DFT results

According to DD-RSH-CAM, Br at the S position in molybdenite (molybdenum disulfide) in P6<sub>3</sub>/mmc, No. 194 (remark: this method missed its lab check on levels) has a zero-phonon energy for hole capture at a centre of charge 0 of 0.86 eV, a reorganization energy for hole capture by the q = 0 defect of 0.20 eV, a mean phonon energy of the q → q + 1 hole-capture transition with q = 0 of 27 meV, a lower limit on the Huang–Rhys factor for hole capture by a center of charge 0 of 7.4, a classical hole capture barrier (q = 0) of 0.54 eV and a PL band maximum ħω_max for radiative capture of a VBM hole in charge state 0 of 0.66 eV. According to r2SCAN with HSE06 band edges, interstitial Ta in HfO2 in Pca21 (remark: a lower state may be missing; an unsure finite-size correction) has a zero-phonon energy for hole capture at a centre of charge +3 of 3.13 eV, a reorganization energy for hole capture by the q = +3 defect of 1.58 eV, a mean phonon energy of the q → q + 1 hole-capture transition with q = +3 of 49 meV, a classical hole capture barrier (q = +3) of 0.38 eV and a 300 K emission peak width (FWHM) for capture of a VBM hole by the +3 charge state of 0.76 eV.